Relaxed structures from a DFT study of these cases:
- a parallel bilayer of GaSe-type AlTe in AbbA BccB stacking; sites lettered from the bottom, anions in capitals
- a parallel bilayer of GaSe-type AlTe midway between AbbA BccB and AbbA CaaC stacking; sites lettered from the bottom, anions in capitals
- a parallel bilayer of GaSe-type AlTe in AbbA AbbA stacking; sites lettered from the bottom, anions in capitals
- a parallel bilayer of GaSe-type AlTe sliding from AbbA BccB to AbbA CaaC stacking; sites lettered from the bottom, anions in capitals
- a parallel bilayer of GaSe-type AlTe with its upper layer shifted 1/6 of the cell's long diagonal from AbbA AbbA stacking; sites lettered from the bottom, anions in capitals
- a parallel bilayer of GaSe-type AlTe with its upper layer shifted 5/12 of the cell's long diagonal from AbbA AbbA stacking; sites lettered from the bottom, anions in capitals

They can include metastable forms, forms that only their symmetry keeps from distorting, and reference structures, such as a clean host or a free molecule. Many lattices were held, and may come from another functional.

A free-standing sheet (4 Al and 4 Te atoms), relaxed in r2SCAN+rVV10:
8
Lattice="3.5312 -2.0387 0 3.5312 2.0387 0 0 0 28" pbc="T T F"
Te 0 0 6.721
Al 2.354 0 7.99
Al 2.354 0 10.551
Te 0 0 11.822
Te 0 0 16.178
Al 2.354 0 17.449
Al 2.354 0 20.01
Te 0 0 21.279

A free-standing sheet (4 Al and 4 Te atoms), relaxed in r2SCAN+rVV10 with the layers' lateral shift held:
8
Lattice="3.5312 -2.0387 0 3.5312 2.0387 0 0 0 28" pbc="T T F"
Te 0.014 0 6.877
Al 2.368 0 8.146
Al 2.342 0 10.708
Te 7.046 0 11.979
Te 1.193 0 16.021
Al 3.542 0 17.292
Al 3.518 0 19.854
Te 1.163 0 21.123

A free-standing sheet (4 Al and 4 Te atoms), relaxed in r2SCAN+rVV10:
8
Lattice="3.5312 -2.0387 0 3.5312 2.0387 0 0 0 28" pbc="T T F"
Te 0 0 7.093
Al 2.354 0 8.362
Al 2.354 0 10.924
Te 0 0 12.195
Te 2.354 0 15.806
Al 4.708 0 17.076
Al 4.708 0 19.638
Te 2.354 0 20.907

A free-standing sheet (4 Al and 4 Te atoms), relaxed in r2SCAN+rVV10 with the layers' lateral shift held:
8
Lattice="3.5312 -2.0387 0 3.5312 2.0387 0 0 0 28" pbc="T T F"
Te 7.055 0 7.062
Al 2.347 0 8.332
Al 2.361 0 10.892
Te 0.008 0 12.163
Te 2.936 0 15.837
Al 5.293 0 17.108
Al 5.302 0 19.668
Te 2.948 0 20.938

A free-standing sheet (4 Al and 4 Te atoms), relaxed in r2SCAN+rVV10 with the layers' lateral shift held:
8
Lattice="3.5312 -2.0387 0 3.5312 2.0387 0 0 0 28" pbc="T T F"
Te 7.061 0 7.023
Al 2.352 0 8.292
Al 2.356 0 10.854
Te 0.001 0 12.125
Te 3.532 0 15.875
Al 5.887 0 17.146
Al 5.884 0 19.708
Te 3.53 0 20.977

A free-standing sheet (2 Al and 2 Te atoms), relaxed in r2SCAN+rVV10:
4
Lattice="3.5064 -2.0387 0 3.5064 2.0387 0 0 0 20" pbc="T T F"
Te 7.01 0 7.443
Al 2.34 0 8.719
Al 2.34 0 11.281
Te 7.01 0 12.557

A free-standing sheet (4 Al and 4 Te atoms), relaxed in rev-vdW-DF2:
8
Lattice="3.5391 -2.0433 0 3.5391 2.0433 0 0 0 28" pbc="T T F"
Te 0 0 6.74
Al 2.359 0 8.032
Al 2.359 0 10.598
Te 0 0 11.892
Te 0 0 16.108
Al 2.359 0 17.402
Al 2.359 0 19.968
Te 0 0 21.26

A free-standing sheet (4 Al and 4 Te atoms), relaxed in rev-vdW-DF2 with the layers' lateral shift held:
8
Lattice="3.5391 -2.0433 0 3.5391 2.0433 0 0 0 28" pbc="T T F"
Te 0.02 0 6.895
Al 2.379 0 8.187
Al 2.343 0 10.753
Te 7.056 0 12.047
Te 1.2 0 15.953
Al 3.554 0 17.247
Al 3.522 0 19.813
Te 1.162 0 21.105

A free-standing sheet (4 Al and 4 Te atoms), relaxed in rev-vdW-DF2:
8
Lattice="3.5391 -2.0433 0 3.5391 2.0433 0 0 0 28" pbc="T T F"
Te 0 0 7.111
Al 2.359 0 8.403
Al 2.359 0 10.969
Te 0 0 12.264
Te 2.359 0 15.737
Al 4.719 0 17.03
Al 4.719 0 19.597
Te 2.359 0 20.888

A free-standing sheet (4 Al and 4 Te atoms), relaxed in rev-vdW-DF2 with the layers' lateral shift held:
8
Lattice="3.5391 -2.0433 0 3.5391 2.0433 0 0 0 28" pbc="T T F"
Te 7.068 0 7.071
Al 2.349 0 8.363
Al 2.369 0 10.929
Te 0.011 0 12.224
Te 2.941 0 15.777
Al 5.304 0 17.071
Al 5.315 0 19.637
Te 2.956 0 20.929

A free-standing sheet (4 Al and 4 Te atoms), relaxed in rev-vdW-DF2 with the layers' lateral shift held:
8
Lattice="3.5391 -2.0433 0 3.5391 2.0433 0 0 0 28" pbc="T T F"
Te 7.076 0 7.041
Al 2.357 0 8.333
Al 2.363 0 10.899
Te 0.002 0 12.193
Te 3.541 0 15.807
Al 5.902 0 17.101
Al 5.896 0 19.667
Te 3.537 0 20.959

A free-standing sheet (2 Al and 2 Te atoms), relaxed in rev-vdW-DF2:
4
Lattice="3.5144 -2.0433 0 3.5144 2.0433 0 0 0 20" pbc="T T F"
Te 7.026 0 7.419
Al 2.346 0 8.717
Al 2.346 0 11.283
Te 7.026 0 12.581

A free-standing sheet (4 Al and 4 Te atoms), relaxed in optB86b-vdW:
8
Lattice="3.5335 -2.0401 0 3.5335 2.0401 0 0 0 28" pbc="T T F"
Te 0 0 6.74
Al 2.356 0 8.034
Al 2.356 0 10.6
Te 0 0 11.897
Te 0 0 16.103
Al 2.356 0 17.4
Al 2.356 0 19.966
Te 0 0 21.26

A free-standing sheet (4 Al and 4 Te atoms), relaxed in optB86b-vdW with the layers' lateral shift held:
8
Lattice="3.5335 -2.0401 0 3.5335 2.0401 0 0 0 28" pbc="T T F"
Te 0.021 0 6.894
Al 2.375 0 8.189
Al 2.338 0 10.754
Te 7.044 0 12.051
Te 1.199 0 15.949
Al 3.549 0 17.246
Al 3.515 0 19.811
Te 1.159 0 21.106

A free-standing sheet (4 Al and 4 Te atoms), relaxed in optB86b-vdW:
8
Lattice="3.5335 -2.0401 0 3.5335 2.0401 0 0 0 28" pbc="T T F"
Te 0 0 7.106
Al 2.356 0 8.401
Al 2.356 0 10.966
Te 0 0 12.263
Te 2.356 0 15.738
Al 4.711 0 17.034
Al 4.711 0 19.599
Te 2.356 0 20.893

A free-standing sheet (4 Al and 4 Te atoms), relaxed in optB86b-vdW with the layers' lateral shift held:
8
Lattice="3.5335 -2.0401 0 3.5335 2.0401 0 0 0 28" pbc="T T F"
Te 7.057 0 7.066
Al 2.345 0 8.36
Al 2.365 0 10.926
Te 0.011 0 12.223
Te 2.936 0 15.778
Al 5.295 0 17.074
Al 5.307 0 19.639
Te 2.952 0 20.934

A free-standing sheet (4 Al and 4 Te atoms), relaxed in optB86b-vdW with the layers' lateral shift held:
8
Lattice="3.5335 -2.0401 0 3.5335 2.0401 0 0 0 28" pbc="T T F"
Te 7.064 0 7.037
Al 2.353 0 8.331
Al 2.359 0 10.896
Te 0.002 0 12.193
Te 3.535 0 15.807
Al 5.893 0 17.104
Al 5.886 0 19.669
Te 3.531 0 20.963

A free-standing sheet (2 Al and 2 Te atoms), relaxed in optB86b-vdW:
4
Lattice="3.5088 -2.0401 0 3.5088 2.0401 0 0 0 20" pbc="T T F"
Te 7.015 0 7.416
Al 2.342 0 8.717
Al 2.342 0 11.283
Te 7.015 0 12.584

A free-standing sheet (4 Al and 4 Te atoms), relaxed in LDA:
8
Lattice="3.4856 -2.0124 0 3.4856 2.0124 0 0 0 28" pbc="T T F"
Te 0 0 6.798
Al 2.324 0 8.081
Al 2.324 0 10.625
Te 0 0 11.911
Te 0 0 16.089
Al 2.324 0 17.375
Al 2.324 0 19.919
Te 0 0 21.202

A free-standing sheet (4 Al and 4 Te atoms), relaxed in LDA with the layers' lateral shift held:
8
Lattice="3.4856 -2.0124 0 3.4856 2.0124 0 0 0 28" pbc="T T F"
Te 0.014 0 6.955
Al 2.337 0 8.237
Al 2.312 0 10.782
Te 6.956 0 12.068
Te 1.175 0 15.932
Al 3.496 0 17.218
Al 3.474 0 19.763
Te 1.15 0 21.045

A free-standing sheet (4 Al and 4 Te atoms), relaxed in LDA:
8
Lattice="3.4856 -2.0124 0 3.4856 2.0124 0 0 0 28" pbc="T T F"
Te 0 0 7.21
Al 2.324 0 8.492
Al 2.324 0 11.037
Te 0 0 12.325
Te 2.324 0 15.676
Al 4.647 0 16.962
Al 4.647 0 19.508
Te 2.324 0 20.79

A free-standing sheet (4 Al and 4 Te atoms), relaxed in LDA with the layers' lateral shift held:
8
Lattice="3.4856 -2.0124 0 3.4856 2.0124 0 0 0 28" pbc="T T F"
Te 6.96 0 7.163
Al 2.313 0 8.445
Al 2.334 0 10.99
Te 0.011 0 12.278
Te 2.897 0 15.723
Al 5.224 0 17.009
Al 5.234 0 19.554
Te 2.911 0 20.837

A free-standing sheet (4 Al and 4 Te atoms), relaxed in LDA with the layers' lateral shift held:
8
Lattice="3.4856 -2.0124 0 3.4856 2.0124 0 0 0 28" pbc="T T F"
Te 6.968 0 7.132
Al 2.321 0 8.414
Al 2.327 0 10.959
Te 0.002 0 12.246
Te 3.488 0 15.754
Al 5.813 0 17.041
Al 5.806 0 19.586
Te 3.483 0 20.868

A free-standing sheet (2 Al and 2 Te atoms), relaxed in LDA:
4
Lattice="3.4612 -2.0124 0 3.4612 2.0124 0 0 0 20" pbc="T T F"
Te 6.92 0 7.438
Al 2.31 0 8.728
Al 2.31 0 11.272
Te 6.92 0 12.562

A free-standing sheet (4 Al and 4 Te atoms), relaxed in r2SCAN+rVV10 with the layers' lateral shift held:
8
Lattice="3.5312 -2.0387 0 3.5312 2.0387 0 0 0 28" pbc="T T F"
Te 3.53 2.023 6.971
Al 2.353 -0.015 8.241
Al 2.356 0.013 10.801
Te 3.532 -2.021 12.071
Te 3.532 0.492 15.929
Al 5.887 0.497 17.199
Al 5.884 0.525 19.759
Te 3.53 0.525 21.029
